Calculated properties

Fe₆CoPdNi₂ (P4mm, tetragonal) | DFT-r2SCAN | formation energy: -0.1 eV/atom
Ti₂ZrCN₂ (P3m1, trigonal), (112̄0)-oriented surface, film thickness 6.2 Å | DFT-r2SCAN | workfunction: 3.2 eV